First-principles data

Compound; Symmetry; System; Method; Result; observed
La2CN2O2; P-3m1; -; PBEsol; volume 16 Å³ per atom; -
Sc2InGa3N6; P-3m1; -; PBEsol; static dielectric constant 45; -
Sr2AsBr; C2/m; -; r2SCAN; calculated band gap 1.8 eV; -
V4WRu; P4/mmm; -; optB88-vdW; calculated band gap 0.0 eV; -
Hf4RhPd; P4/mmm; -; LDA; volume 18 Å³ per atom; -
TaPbSe2; P-6m2; -; PBEsol; "density of states within about 0.4 eV of the Fermi level 0.410 states/eV per atom; highest zone-centre vibration of the computed cell 278.7 cm⁻¹"; -
Nb3VAu4Al4; C2/m; -; MACE-MPA-0 (machine-learned potential); formation energy -0.3 eV per atom; -
1T-PtS2; -; +3% (10-10) biaxial strain, out-of-plane dimension fixed; r²SCAN+D3(BJ); "energy relative to the unstrained cell 14.19 meV/atom; mean in-plane stress, positive in tension 3.820 GPa"; -
SiH3Br; Cmc2_1; pressurized to 4 GPa; HSE06+D3; calculated smallest direct gap 5.799 eV; -
CeFeGe3; I4mm; +2% uniaxial strain along [001]; r2SCAN; "lattice constant a 4.242 Å; lattice constant c 10.09 Å; density 7.574 g/cm³; mean distance to the nearest neighbour 2.435 Å; shortest distance from Ge to its first shell of neighbours 2.256 Å; longest distance from Ge to its first shell of neighbours 2.311 Å"; unstrained CeFeGe3 (BaNiSn3 type, I4mm): a = 4.337 Å
TiSeTe; F-43m; -; PBEsol; "Poisson's ratio (Hill average) 0.342; longitudinal speed of sound in a polycrystal 3.269 km/s; transverse speed of sound in a polycrystal 1.603 km/s; elastic Debye temperature 185.7 K"; -
AgCr2BiF8; I422; -; r2SCAN; formation energy -2.4 eV per atom; -